Calculated properties

tetragonal HfZrTi2O8 [P422, no. 89], uniaxial [110] strain of -4.5%
functional: r2SCAN
energy relative to the unstrained cell: 13.71 meV/atom
uniaxial stress, positive in tension: -9.191 GPa

tetragonal Ti4NbN5 [I4/m, no. 87], (001) biaxial strain, ε = -3%
functional: PET-OMat-S (machine-learned potential)
energy relative to the unstrained cell: 38.06 meV/atom
mean in-plane stress, positive in tension: -22.38 GPa

W3MoS2Se6 [Pm], +3% uniaxial strain along [010]
functional: PBE+D3(BJ)
energy relative to the unstrained cell: 9.624 meV/atom
uniaxial stress, positive in tension: 5.230 GPa

vacancy-ordered double perovskite cesium hafnium iodide, (110) plane strained biaxially by +3%, remaining dimensions unchanged
functional: r2SCAN
energy relative to the unstrained cell: 5.377 meV/atom
mean in-plane stress, positive in tension: 0.561 GPa

SnSiO4 [Pc], -1% biaxial strain in the (001) plane
functional: TPSS
energy relative to the unstrained cell: 0.994 meV/atom
mean in-plane stress, positive in tension: -0.751 GPa

WSSe [R3m], +0.75% biaxial strain in the (0001) plane
functional: GFN1-xTB (tight binding)
energy relative to the unstrained cell: 1.374 meV/atom
mean in-plane stress, positive in tension: 1.641 GPa

monoclinic Si2CO6 [C2, no. 5], (001) biaxial strain, ε = -1.5%
functional: PET-OMat-S (machine-learned potential)
energy relative to the unstrained cell: 2.480 meV/atom
mean in-plane stress, positive in tension: -2.485 GPa

tetragonal W7Nb [P-4m2, no. 115], +1.6% [100] uniaxial strain, lateral dimensions fixed
functional: PBEsol
energy relative to the unstrained cell: 6.485 meV/atom
uniaxial stress, positive in tension: 9.031 GPa